{"compound": "trigonal K2LaAgI6", "space_group": "P-3m1", "method": "PET-MAD-S 1.6 (machine-learned potential)", "frequency of the lowest Γ-point optical mode (negative values denote imaginary frequencies) [cm⁻¹]": -33.34}
{"compound": "tetragonal ordered Hf0.5Ti0.5Zn", "space_group": "P4/mmm", "method": "vdW-DF2", "density of states N(E) averaged over approximately EF ± 0.4 eV [states/eV per atom]": 0.880}